Computed values

Within RPBE ΔSCF on r²SCAN+rVV10 geometries, a surface Ru atom (bonded to 9 Ru, and to N of the adsorbate; level with the adsorbate-free surface's top heavy atom) beside intact adsorbed imidazole on clean Ru(0001) surface (0.99 nm⁻² coverage) (remark: its lab check passed, but had no case like this) is found to have a Ru 3d5/2 core-electron binding energy (CEBE) from E<sub>F</sub> on a scale anchored to one measured line of 279.85 eV and a ruthenium 3d5/2 core-electron binding energy shift (ΔCEBE) from the same level in the substrate of -0.14 eV.